{"compound": "Ba₃V₂O₈ (011̄2)/cubic La₂O₃ (110)", "method": "r²SCAN+rVV10 with HSE06 band edges", "hole barrier from the film into the substrate [eV]": -1.13, "electron barrier from the substrate into the film [eV]": -0.70}
{"compound": "a-Si₀.₆Al₀.₄N₁.₂/GaN insulator-semiconductor interface", "method": "dielectric-dependent PBE0", "remark": "a learned potential made the glass", "calculated band gap of the dielectric [eV]": 4.328}
{"compound": "Si₂CN₄ (100)/Ta (100) interface", "method": "r²SCAN+rVV10", "remark": "this method missed its lab check", "out-of-plane optical permittivity ε∞,⊥ of the film": 2.87}
{"compound": "VGe2 on O-terminated diamond(111)", "method": "r²SCAN with HSE06 band edges", "remark": "this method failed its lab check", "n-type Schottky barrier height [eV]": 3.89, "p-type Schottky barrier height [eV]": 1.40}
{"compound": "Ti (101̄0)/1L ZrSe₂ contact", "method": "r²SCAN+rVV10", "remark": "the sheet didn't stay whole", "work of separation without relaxation [J/m²]": 2.990, "interfacial separation d_int [angstrom]": 1.607, "work function Φ of the contact [eV]": 4.009, "change in vacuum level upon adsorption of the 2D material [eV]": 1.098}
{"compound": "NbPt2 on F-terminated diamond(110)", "method": "r²SCAN with HSE06 band edges", "remark": "this method failed its lab check", "n-type Schottky barrier height [eV]": 0.27, "p-type Schottky barrier height [eV]": 5.02}
{"compound": "GaSb–AlSb₀.₆₂₅As₀.₃₇₅ heterointerface, coherently strained to (001)-oriented InAs", "method": "HSE06 + SOC", "electron barrier from the first layer into the second layer [eV]": 0.156, "hole barrier from the first layer into the second layer [eV]": 0.591, "calculated Eg(first layer) [eV]": 0.610, "calculated Eg(second layer) [eV]": 1.357}
{"compound": "WTe₂/HfS₂ bilayer", "method": "r²SCAN+rVV10 with HSE06 band edges", "remark": "unreliable, as it has next to no gap; this method failed a lab check: barrier for holes", "hole barrier from the bottom layer into the top layer [eV]": -2.017}
{"compound": "NiGe (101)/NiSi₂ (111) interface", "method": "r²SCAN+rVV10", "ideal work of separation [J/m²]": 2.55, "shortest nearest-neighbor distance across the interface [angstrom]": 2.20, "contact potential difference Φ(film) − Φ(substrate) [eV]": 0.09}
{"compound": "BaSnO₃ (100)/As₂Se₃ (010) interface", "method": "r²SCAN+rVV10", "ideal work of separation [J/m²]": 0.54, "shortest nearest-neighbor distance across the interface [angstrom]": 2.75, "dipole potential step across the interface [eV]": 0.32}
{"compound": "KTaO₃–LaLu₀.₂₅Al₀.₇₅O₃ heterointerface, coherently strained to (001)-oriented SrTiO₃", "method": "a dielectric-dependent hybrid + SOC", "hole barrier from the first layer into the second layer [eV]": -0.442, "calculated Eg(first layer) [eV]": 3.854, "calculated Eg(second layer) [eV]": 6.045}
{"compound": "amorphous Sc0.7Ti0.3O1.65 on 4H-SiC", "method": "dielectric-dependent PBE0", "remark": "a learned potential made the glass", "calculated band gap of the dielectric [eV]": 5.246}
{"compound": "YMg (110)/Sr₃P₄ (010) interface", "method": "r²SCAN+rVV10", "remark": "this method failed a lab check: work of separation", "ideal work of separation [J/m²]": 1.42}
{"compound": "rhombohedral Ga₂O₃ (0001)/Ti (0001) interface, which rearranged", "method": "r²SCAN+rVV10", "remark": "this method missed its lab check", "film's through-thickness static dielectric constant κ": 17.8}
{"compound": "GaP (110) contacted by AuSn (0001)", "method": "r²SCAN+rVV10 with HSE06 band edges", "remark": "this method failed a lab check: a barrier's change between two metals on one substrate", "n-type Schottky barrier height [eV]": 1.59, "p-type Schottky barrier height [eV]": 0.62}
{"compound": "Ti₃Si/a-ZrO₂ gate stack", "method": "r2SCAN meta-GGA", "remark": "a learned potential made the glass; this method failed a lab check: effective work function on HfO₂", "WF_eff [eV]": 3.758}
{"compound": "BaNiO₃ (101̄0)/Al₄C₃ (0001) interface", "method": "r²SCAN+rVV10", "ideal work of separation [J/m²]": 0.71, "shortest nearest-neighbor distance across the interface [angstrom]": 1.90, "dipole potential step across the interface [eV]": -1.11}
{"compound": "Ag₂F (101̄0)/Sn₂S₃ (001) interface", "method": "r²SCAN+rVV10", "shortest nearest-neighbor distance across the interface [angstrom]": 2.13, "dipole potential step across the interface [eV]": 0.21}
{"compound": "Cu₂HgSiS₄ (010) contacted by LuMg (100)", "method": "r²SCAN+rVV10 with HSE06 band edges", "remark": "this method failed a lab check: a barrier's change between two metals on one substrate", "n-type Schottky barrier height [eV]": 0.35, "p-type Schottky barrier height [eV]": 1.29}
{"compound": "Sc₃Si₅(112̄0)/Si(001) contact with Ga dopant atoms on interfacial Si sites", "system": "0.56×10¹⁴ per cm²", "method": "r2SCAN meta-GGA", "remark": "the reference site may not be converged; an idealized interface; this method failed its lab check", "E_seg (from bulk Si) [eV]": -0.91, "segregation energy from bulk Sc₃Si₅ [eV]": -0.15}
{"compound": "KNdTe₂ (0001) contacted by NiTe₂ (0001)", "method": "r²SCAN+rVV10 with HSE06 band edges", "remark": "this method failed a lab check: a barrier's change between two metals on one substrate; 4f levels left out", "n-type Schottky barrier height [eV]": 1.77, "p-type Schottky barrier height [eV]": -0.18}
{"compound": "ScAg on 4H-SiC(000-1)", "method": "r²SCAN with HSE06 band edges", "remark": "this method failed its lab check", "n-type Schottky barrier height [eV]": 1.16, "p-type Schottky barrier height [eV]": 1.98}
{"compound": "Cmc21 MoP2(010) on F-43m BP(100)", "method": "r²SCAN+rVV10 with HSE06 band edges", "remark": "this method failed a lab check: a barrier's change between two metals on one substrate", "n-type Schottky barrier height [eV]": 1.12, "p-type Schottky barrier height [eV]": 0.83}
{"compound": "ZnGa₂O₄ (100) contacted by PdCu₃ (100)", "method": "r²SCAN+rVV10 with HSE06 band edges", "remark": "this method failed a lab check: a barrier's change between two metals on one substrate", "n-type Schottky barrier height [eV]": 0.74, "p-type Schottky barrier height [eV]": 3.68}